We ran HSE06 on r²SCAN geometries on an O atom (neighbours Ga at 1.85 Å (which has 3 O), Ga at 1.93 Å (4 O), Ga at 1.94 Å (4 O); 3.0 Å from the defect) at an O vacancy (charge +1; the missing O was bonded to 1 In and 2 Ga; nearest metals Ga at 1.8 Å, Ga at 2.0 Å, In at 2.5 Å, In at 3.2 Å and Ga at 3.7 Å) in a-InGaZnO4 model prepared by cooling at 3 K/ps (remark: not checked against measurements; a learned potential made the glass; this form is never the stable one in HSE06) and found that its one-third of the trace of the ¹⁷O hyperfine tensor is -39.7 MHz, its principal value of A(¹⁷O) with the smallest magnitude is -29.8 MHz, its ¹⁷O hyperfine principal value (intermediate in magnitude) is -30.3 MHz and its largest-magnitude principal value of the ¹⁷O hyperfine tensor is -59.0 MHz.